First-principles data

Task: estimate the B3LYP-D4/C-PCM with no outer waters result for aqueous [VO(O2)(OH)(H2O)3] (distorted pentagonal bipyramidal, singlet, ligand bound by 2 O; ligand, in any protonation state: peroxide).
Answer: bond length r(O-H) at the H bearing the most positive charge 0.972 Å, vibrational ZPE 255.1 kJ/mol and coordination number of V 7

Task: estimate the B3LYP-D4/C-PCM with no outer waters result for [Hf(SO4)(H2O)7]²⁺(aq) (square antiprismatic, singlet, ligand bound by 1 sulfuryl O; ligand, in any protonation state: sulfate).
Answer: bond length r(O-H) at the H bearing the most positive charge 0.972 Å, vibrational ZPE 507.2 kJ/mol and coordination number of Hf 8

Q: What does B3LYP-D4/C-PCM with no outer waters give for [WO2(O2)(OH)]⁻ dissolved in water (roughly trigonal bipyramidal, singlet, ligand bound by 2 O; ligand, in any protonation state: peroxide)?
A: The bond length r(O-H) at the H bearing the most positive charge is 0.970 Å, the vibrational ZPE is 62.5 kJ/mol and the coordination number of W is 5.

Q: What does B3LYP-D4/C-PCM with no outer waters give for aqueous [Ru(C7H5O2)(H2O)5]²⁺ (octahedral, doublet, ligand bound by 1 carboxyl O; ligand, in any protonation state: benzoate)?
A: The bond length r(O-H) at the H bearing the most positive charge is 0.975 Å, the vibrational ZPE is 613.6 kJ/mol and the coordination number of Ru is 6.

Task: estimate the B3LYP-D4/C-PCM with no outer waters result for [Fe(C3H7NO2)(OH)(H2O)4]²⁺(aq) (octahedral, sextet, ligand bound by 1 carboxyl O, protonated at amine N; ligand, in any protonation state: L-alaninate).
Answer: bond length r(O-H) at the H bearing the most positive charge 0.972 Å, vibrational ZPE 584.3 kJ/mol and coordination number of Fe 6

Q: What does B3LYP-D4/C-PCM with no outer waters give for aqueous [GeF5(OH)]²⁻ (octahedral, singlet)?
A: The bond length r(O-H) at the H bearing the most positive charge is 0.968 Å, the vibrational ZPE is 62.1 kJ/mol and the coordination number of Ge is 6.

Q: What does B3LYP-D4/C-PCM with no outer waters give for [Fe(C4H3O6)(H2O)3] dissolved in water (octahedral, sextet, ligand bound by 1 alcohol O and 2 carboxyl O, protonated at alcohol O; ligand, in any protonation state: L-tartrate)?
A: The bond length r(O-H) at the H bearing the most positive charge is 0.972 Å, the vibrational ZPE is 404.0 kJ/mol and the coordination number of Fe is 6.

Task: estimate the B3LYP-D4/C-PCM with no outer waters result for [SiF5(OH)]2- (solvent: water) (octahedral, singlet).
Answer: bond length r(O-H) at the H bearing the most positive charge 0.965 Å, vibrational ZPE 69.5 kJ/mol and coordination number of Si 6

Q: What does B3LYP-D4/C-PCM with no outer waters give for [MoO3(OH)]⁻ dissolved in water (tetrahedral, singlet)?
A: The bond length r(O-H) at the H bearing the most positive charge is 0.972 Å, the vibrational ZPE is 55.8 kJ/mol and the coordination number of Mo is 4.

Task: estimate the B3LYP-D4/C-PCM with no outer waters result for [TeCl2(OH)2(H2O)] dissolved in water (distorted square pyramidal, singlet).
Answer: bond length r(O-H) at the H bearing the most positive charge 0.972 Å, vibrational ZPE 135.3 kJ/mol and coordination number of Te 5

Task: estimate the B3LYP-D4/C-PCM with no outer waters result for [Pd(C6H4N3)(H2O)3]⁺(aq) (square planar, singlet, ligand bound by 1 ring N; ligand, in any protonation state: benzotriazole).
Answer: bond length r(O-H) at the H bearing the most positive charge 0.974 Å, vibrational ZPE 455.2 kJ/mol and coordination number of Pd 4

Task: estimate the B3LYP-D4/C-PCM with no outer waters result for [RuO(HO2)2(O2)(H2O)] dissolved in water (trigonal bipyramidal, triplet, ligand bound by 3 O, protonated at O ×2; ligand, in any protonation state: peroxide) (remark: a ligand is largely a radical, so the oxidation state is only formal).
Answer: bond length r(O-H) at the H bearing the most positive charge 0.978 Å, vibrational ZPE 180.0 kJ/mol and coordination number of Ru 5

Task: estimate the B3LYP-D4/C-PCM with no outer waters result for [Hf(C6H5O7)(OH)(H2O)3] dissolved in water (distorted capped trigonal prismatic, singlet, ligand bound by 1 alcohol O and 2 carboxyl O, protonated at carboxyl O; ligand, in any protonation state: citrate).
Answer: bond length r(O-H) at the H bearing the most positive charge 0.972 Å, vibrational ZPE 537.5 kJ/mol and coordination number of Hf 7

Task: estimate the B3LYP-D4/C-PCM with no outer waters result for [Sb(NH3)(OH)3] dissolved in water (seesaw, singlet).
Answer: bond length r(O-H) at the H bearing the most positive charge 0.971 Å, vibrational ZPE 198.0 kJ/mol and coordination number of Sb 4

Task: estimate the B3LYP-D4/C-PCM with no outer waters result for [Fe(C2O4)2(H2O)2]⁻ dissolved in water (octahedral, sextet, ligand bound by 4 carboxyl O; ligand, in any protonation state: oxalate).
Answer: bond length r(O-H) at the H bearing the most positive charge 0.972 Å, vibrational ZPE 266.9 kJ/mol and coordination number of Fe 6

Q: What does B3LYP-D4/C-PCM with no outer waters give for aqueous [Pt(C3H2O4)(H2O)2] (square planar, singlet, ligand bound by 2 carboxyl O; ligand, in any protonation state: malonate) (remark: a structure keeps a stray imaginary mode)?
A: The bond length r(O-H) at the H bearing the most positive charge is 0.975 Å, the vibrational ZPE is 279.2 kJ/mol and the coordination number of Pt is 4.

Q: What does B3LYP-D4/C-PCM with no outer waters give for [Ni(C2H3N)(H2O)5]²⁺(aq) (octahedral, triplet, ligand bound by 1 N; ligand, in any protonation state: acetonitrile)?
A: The bond length r(O-H) at the H bearing the most positive charge is 0.971 Å, the vibrational ZPE is 448.6 kJ/mol and the coordination number of Ni is 6.

Q: What does B3LYP-D4/C-PCM with no outer waters give for [Ni(C4H3O6)(H2O)3]⁻ dissolved in water (octahedral, triplet, ligand bound by 1 alcohol O and 2 carboxyl O, protonated at alcohol O; ligand, in any protonation state: L-tartrate)?
A: The bond length r(O-H) at the H bearing the most positive charge is 0.971 Å, the vibrational ZPE is 403.0 kJ/mol and the coordination number of Ni is 6.

Q: What does B3LYP-D4/C-PCM with no outer waters give for [CrO2Cl(OH)] dissolved in water (tetrahedral, singlet)?
A: The bond length r(O-H) at the H bearing the most positive charge is 0.980 Å, the vibrational ZPE is 57.1 kJ/mol and the coordination number of Cr is 4.

Q: What does B3LYP-D4/C-PCM with no outer waters give for [Mg(HPO4)(H2O)5] dissolved in water (octahedral, singlet, ligand bound by 1 phosphoryl O, protonated at phosphoryl O; ligand, in any protonation state: phosphate)?
A: The bond length r(O-H) at the H bearing the most positive charge is 0.970 Å, the vibrational ZPE is 394.4 kJ/mol and the coordination number of Mg is 6.

Task: estimate the B3LYP-D4/C-PCM with no outer waters result for [NiF2(H2O)4]⁺(aq) (octahedral, doublet).
Answer: bond length r(O-H) at the H bearing the most positive charge 0.974 Å, vibrational ZPE 277.4 kJ/mol and coordination number of Ni 6

Q: What does B3LYP-D4/C-PCM with no outer waters give for aqueous [Au(OH)2]⁻ (linear, singlet)?
A: The bond length r(O-H) at the H bearing the most positive charge is 0.969 Å, the vibrational ZPE is 63.9 kJ/mol, the harmonic wavenumber of the symmetric Au–ligand stretch is 503 1/cm and the coordination number of Au is 2.

Task: estimate the B3LYP-D4/C-PCM with no outer waters result for aqueous-phase [Ga(C2H6O2)(H2O)4]3+ (octahedral, singlet, ligand bound by 2 alcohol OH, protonated at coordinated alcohol O ×2; ligand, in any protonation state: ethylene glycol).
Answer: bond length r(O-H) at the H bearing the most positive charge 0.975 Å, vibrational ZPE 501.1 kJ/mol and coordination number of Ga 6

Task: estimate the B3LYP-D4/C-PCM with no outer waters result for aqueous-phase [La(NH2OH)(H2O)7]3+ (dodecahedral, singlet, ligand bound by 1 O on N, protonated at amine N; ligand, in any protonation state: hydroxylamine).
Answer: bond length r(O-H) at the H bearing the most positive charge 0.970 Å, vibrational ZPE 546.5 kJ/mol and coordination number of La 8